DFT results

With DFT-HSE06, we obtain for Cl2 Cs2 F4 Os1 (Fmmm, no. 69) a theoretical band gap of 1.98 eV.

With DFT-r2SCAN, we obtain for Cu1 La2 Pd3 Zn4 (P-4m2, no. 115) a mean Bader charge (La) of 1.59 e, a mean Bader charge (Pd) of -0.98 e, a mean Bader charge (Cu) of -0.38 e and a mean Bader charge (Zn) of 0.03 e.

With DFT-r2SCAN, we obtain for Ga1 Mg14 Sn1 (P4/mmm, no. 123) a plasma frequency of 6.44 eV, a rms Fermi velocity of 9.61 ×10⁵ m/s, a resistivity times mean free path of 12.0 ×10⁻¹⁶ Ω m², a lowest plasma frequency of 6.33 eV, a highest plasma frequency of 6.67 eV and a resistivity times mean free path along best axis of 11.4 ×10⁻¹⁶ Ω m².

Calculations on ordered Cs₀.₅K₀.₃₇₅Na₀.₁₂₅Br (R-3m, no. 166) with r2SCAN+rVV10 yield a quadrupole coupling size (Na) of 0.386 MHz and a highest NQR line (Na) of 0.193 MHz.